formula  space group  case  observed  method  result
hexagonal strontium silver phosphide SrAgP  P6_3/mmc  -  -  r2SCAN  D_calc 5.38 g/cm^3; formation energy ΔEcp relative to the most competing phases -56 meV per atom; cohesive energy 3.57 eV/atom
monoclinic strontium aluminum oxide SrAl4O7  C2/c  -  -  r2SCAN  effective mass of electrons 0.44 m_0
rhombohedral Li3CrO2F2  R-3m  -  -  r2SCAN+U  D_calc 3.53 g/cm^3; formation energy ΔEcp relative to the most competing phases 2 meV per atom
OsP3  Pnma  -  -  r2SCAN  E_form -0.4 eV/atom
tetragonal rubidium iron selenide RbFeSe2  I-4m2  -  -  r2SCAN+rVV10  E_form -0.8 eV/atom
monoclinic indium gallium aluminum selenide In2GaAlSe6  Pm  -  -  r2SCAN+rVV10  calculated VBM–CBM gap 1.0 eV
CaMg6ZrB4  P3m1  wavelength: 800, thickness: 10  -  PBEsol, from the optical spectrum  plasma frequency of the Drude term 4.05 eV
NiHfS2  P-3m1  -  -  r2SCAN+rVV10  E_form -1.3 eV/atom
monoclinic gallium aluminum oxide Ga2Al4O9  C2/c  temperature: 300, carriers: holes, doping: 19  -  r2SCAN  AMSET hole mobility along the second-best axis at 300 K 14 cm²/(V s); fraction of hole scattering due to polar phonons in the pure crystal at 300 K 95 %; hole POP scattering rate at 300 K (undoped crystal) 35.4 per ps; AMSET-calculated mobility at 300 K for a hole concentration of 10¹⁹ cm⁻³ 13 cm²/(V s); AMSET electrical conductivity at 300 K for a hole concentration of 10¹⁹ cm⁻³ 21 S/cm; maximum p-type thermoelectric figure of merit at 300 K (assumed κL) 0.37
tetragonal lithium lanthanum antimonide LiLaSb2  P4/nmm  -  -  PBEsol  electrical resistivity due to phonon scattering at 300 K along the least resistive direction 20.65 μΩ cm; electrical resistivity anisotropy ratio (max/min) 15.90; phonon contribution to the electrical resistivity at 77 K (Ziman formula) 5.93 μΩ cm; phonon-limited temperature coefficient of resistivity α (300 K) 0.35 % per K; Drude relaxation time at 300 K 9.3 fs; PBEsol plasma energy 4.18 eV
tetragonal tantalum niobium oxide TaNb2O3  P4/mmm  -  -  r2SCAN  magnetic moment 0.0 μ_B/atom
tetragonal lithium magnesium tin selenide Li2MgSnSe4  I-42m  -  -  the Wannier-Mott model (on r2SCAN's masses and permittivity)  exciton Bohr radius (Wannier-Mott model) 14.0 angstrom; Wannier-Mott exciton binding energy 0.104 eV
tetragonal gold iodide AuI  I4_1/amd  -  AuI (tetragonal, P42/ncm): density 8.25 g/cm³  r2SCAN+D4  D_calc 7.64 g/cm^3; formation energy ΔEcp relative to the most competing phases 38 meV per atom
rhombohedral Ni2CoTeO6  R3  -  -  r2SCAN+U  magnetic moment 0.0 μ_B/atom
rhombohedral AcBO3  R3m  -  -  r2SCAN, for one domain at 0 K  magnitude of the longitudinal piezoelectric coefficient d33 along c 17.5 pC/N
LaNi2B2N  I4/mmm  -  -  r2SCAN  D_calc 7.13 g/cm^3; formation energy ΔEcp relative to the most competing phases 72 meV per atom; cohesive energy 5.84 eV/atom; D(EF) 0.53 per eV per atom
orthorhombic lanthanum beryllium silicide La2BeSi5  Amm2  -  -  r2SCAN+rVV10  E_form -0.4 eV/atom
BaSrIn4P4  P-3m1  -  -  r2SCAN  maximum eigenvalue of the hole effective-mass tensor 0.51 m_0; VB1–VB2 splitting at the VBM 1.15 eV; minimum energy separation to the next conduction band for states near the CBM 0.38 eV; minimum splitting between the top two valence bands near the VBM 1.01 eV
rhombohedral bismuth tin telluride Bi2SnTe4  R-3m  -  -  r2SCAN with spin-orbit coupling  energy gap at the r²SCAN level with spin–orbit interaction 0.00 eV; topological bandgap Eg from r2SCAN 0.00 eV
Ti2O3(C4O4)  Cmmm  -  -  PBEsol, harmonic  minimum PBEsol ω_opt at Γ (< 0 if imaginary) 90 cm-1; GGA-PBEsol frequency of the top Gamma-point phonon excluding the LO shift 1798 cm-1; lowest phonon frequency at cell-doubling q-points (PBEsol, negative if imaginary) 20 cm-1; GGA-PBEsol frequency of the leading phonon instability (negative, 0 if absent) 0 cm-1; maximum phonon frequency (PBEsol) 1798 cm-1; average phonon frequency (PBEsol) 566 cm-1
Li2CeBr6  P-31m  -  -  r2SCAN+rVV10  magnetic moment 0.0 μ_B/atom
trigonal Ti2Si2N5  P-3m1  -  -  r2SCAN+rVV10  D_calc 4.08 g/cm^3; cohesive energy 6.35 eV/atom; D(EF) 0.14 per eV per atom
rhombohedral Ba2(BH4)Br3  R3m  -  -  r2SCAN+rVV10  shear modulus G 10.2 GPa; Young modulus 27.4 GPa
rhombohedral cesium tin fluoride CsSnF3  R3m  -  -  r2SCAN+rVV10  D_calc 4.69 g/cm^3; formation energy ΔEcp relative to the most competing phases 68 meV per atom; cohesive energy 4.08 eV/atom